formula & case & functional & remark & result \\
\hline
an O vacancy near the interface of SiO2 on Si0.75Ge0.25(001) strained to Si & 5.7 Å into the amorphous SiO2 from interface 1, total charge 0, reaction: Si-Si + H2O → Si-OH + H-Si & HSE06 & one path at one site in one model; not checked against measurements & forward barrier 1.35 eV; reverse barrier 3.11 eV; reaction energy (final less initial state) -1.77 eV \\
Si(001)/Si$_{4}$O$_{5}$N$_{2}$ system & Si dangling bond (backed by three Si, a centre of the Pb family) near the interface, 0.9 Å into the Si from interface 1, total charge 0, reaction: Si-H → bare Si + H in a nearby bond & HISS & one path at one site in one model; the same calculation in HSE06 missed its lab check & forward barrier 2.76 eV; reverse barrier 0.61 eV; reaction energy (final less initial state) 2.15 eV \\
SiO$_{2}$ on (001)-oriented Si (structure model 3) & Si dangling bond (backed by three Si, a centre of the Pb family) near the interface, 0.9 Å into the Si from interface 1, total charge 0, reaction: Si• + H2 → Si-H + H & RPBE & one path at one site in one model; the released atom ends up bonded, not free; the same calculation in HSE06 missed its lab check & forward barrier 1.28 eV; reverse barrier 0.78 eV; reaction energy (final less initial state) 0.50 eV \\
defect-free O site near the all-amorphous interface of Al$_{2}$O$_{3}$ on InGaZnO$_{4}$ & 1.6 Å into the amorphous InGaZnO4 from interface 2, total charge +1, reaction: O-H → H on another O, sought towards the channel's middle & HISS & one path at one site in one model; an end point may not be fully relaxed; may include a change elsewhere in the stack; the reactants have a lower arrangement; not checked against measurements & forward barrier 0.12 eV \\
C dangling bond back-bonded to three Si atoms near the interface of SiO$_{2}$ on the polar faces of 4H-SiC (model 2) & 0.8 Å into the 4H-SiC from interface 2, the C face, (000-1), of 4H-SiC against SiO2, total charge 0, reaction: C• + H2 → C-H + H & RPBE & one path at one site in one model; the same calculation in HSE06 missed its lab check & forward barrier 0.45 eV; reverse barrier 0.28 eV; reaction energy (final less initial state) 0.17 eV \\
an N vacancy near the interface of h-BN on monolayer WSe2 & 1.9 Å into the h-BN from interface 1, total charge +1, reaction: the N vacancy + H2 → 2 H on its cations & r2SCAN+rVV10 & one path at one site in one model; an end point may not be fully relaxed; may include a change elsewhere in the stack; not checked against measurements & forward barrier 0.16 eV; reverse barrier 1.98 eV; reaction energy (final less initial state) -1.83 eV \\
N dangling bond (backed by three Ga) near the interface of Si$_{3}$N$_{4}$ on the polar faces of GaN & 0.8 Å into the GaN from interface 2, the N face, (000-1), of GaN against Si3N4, total charge 0, reaction: N-H + H′2 → N-H′ + HH′ & HSE06 & one path at one site in one model; an end point may not be fully relaxed; more than one step, with one saddle converged; the path dips below its start; not checked against measurements & forward barrier 0.86 eV \\
•Si≡N3 defect near the interface of Si$_{3}$N$_{4}$ on polar-face Al$_{0.25}$Ga$_{0.75}$N & 1.0 Å into the amorphous Si3N4 from interface 2, the N face, (000-1), of Al0.25Ga0.75N against Si3N4, total charge 0, reaction: Si• + HF → Si-F + H & RPBE & one path at one site in one model; the released atom ends up bonded, not free; the start was held apart, and is no minimum; a doubtful saddle; no saddle lies above both ends; not checked against measurements & forward barrier 0.00 eV \\